DFT results

Q: What does PBE0-D3(BJ) give for gaseous PbCl2?
A: The electric dipole moment is 4.45 D, the HOMO energy level is -8.24 eV, the computed HOMO–LUMO gap is 5.08 eV, the ZPVE is 4.4 kJ/mol, the entropy at 298 K and standard pressure is 314 J/(mol K) and the strongest IR band position (harmonic) is 305 cm^-1.

Task: estimate the ωB97X-D3(BJ) result for the first-order saddle point on the gas-phase potential energy surface for HfCl4 + SiH(OSiH3)3 → HfHCl3 + SiCl(OSiH3)3 (singlet path; second reactant: a molecular model of a hydride; surface modeled: silica) (remark: another of the model's groups binds in the highest saddle, which may lie too low).
Answer: d(Hf–Cl) of the breaking bond 2.62 angstrom, order of the breaking hafnium-chlorine bond from Mayer analysis 0.49, d(Si–H) of the breaking bond 1.59 angstrom, order of the breaking silicon-hydrogen bond from Mayer analysis 0.56, bond-forming Hf···H distance 2.03 angstrom and Mayer bond order of the forming Hf-H bond 0.37

Task: estimate the rev-vdW-DF2//r²SCAN+rVV10 result for aniline adsorbed on β-Si3N4(0001) with 6.0 NH2 and 6.0 NH per nm² (coverage 0.67 × 10¹⁴ cm⁻², molecular state) (remark: not checked against measurements).
Answer: adsorption energy, negative when adsorption is favourable -0.58 eV

Q: What does transition-state theory on ωB97M-V//r²SCAN+rVV10 give for pyrrole adsorbed on amorphous SiO2 with 4.1 OH/nm² (surface cell area 1.45 nm², p = 10 Pa) (remark: not checked against measurements; one patch of a glass that a learned potential made; the reference surface relaxed to a lower form; the slab has a lower form)?
A: The log10(equilibrium coverage) of the molecularly adsorbed species at 250 °C, as a fraction of sites and with reactions neglected is -4.2.